Calculated properties

Crystal; Case; Functional; Remark; Result
amorphous SiO2 with 4.1 OH/nm²; "tetrakis(dimethylamido)zirconium adsorbed on a full inhibitor layer of bis(dimethylamino)dimethylsilane (bound by SiMe2(NMe2)2 + H* → SiC4H12N* + C2H7N; 2.1 per nm²), less one molecule per cell,, lateral cell area 1.45 nm², under 10 Pa of gas"; transition-state theory on optB88-vdW//r²SCAN+rVV10; "not checked against measurements; one patch of a glass that a learned potential made; the reference layer relaxed to a lower form; the slab has a lower form; with estimated vibrations"; log10(θ) at adsorption-desorption equilibrium for the intact molecule, 250 °C, reactions ignored -4.9
clean TiN(100); "MoCl5 adsorbed on a full inhibitor layer of 1,2,4-triazole (bound by triazole → C2H2N3* + ½ H2; 5.6 per nm²), less one molecule per cell,, lateral cell area 1.78 nm², under 10 Pa of gas"; transition-state theory on rev-vdW-DF2//r²SCAN+rVV10; "not checked against measurements; with estimated vibrations"; log10(θ) at adsorption-desorption equilibrium for the intact molecule, 400 °C, reactions ignored -5.8
amorphous Al2O3 with 7.2 OH/nm²; "HfCl4 adsorbed on a full inhibitor layer of acetic acid (bound by AcOH + OH* → C2H3O2* + H2O; 5.4 per nm²), lateral cell area 1.11 nm², under 10 Pa of gas"; transition-state theory on optB88-vdW//r²SCAN+rVV10; "not checked against measurements; one patch of a glass that a learned potential made; the reference layer relaxed to a lower form; the slab has a lower form; with estimated vibrations"; log10(θ) at adsorption-desorption equilibrium for the intact molecule, 250 °C, reactions ignored 0.0
clean copper (111) surface; "(cyclopentadienyl)tris(dimethylamido)hafnium adsorbed on a full inhibitor layer of benzenethiol (bound by PhSH → C6H5S* + ½ H2; 5.4 per nm²), lateral cell area 1.48 nm², under 10 Pa of gas"; transition-state theory on r²SCAN+rVV10; "not checked against measurements; with estimated vibrations"; log10(θ) at adsorption-desorption equilibrium for the intact molecule, 250 °C, reactions ignored -9.8